When Ga on the La site (Ga(La)) in hexagonal lanthana is calculated with DD-RSH-CAM, the nearest-neighbour Ga–O distance, charge state -2 is 2.04 Å and the distance of the Ga atom from the lattice site, charge -2 is 0.53 Å.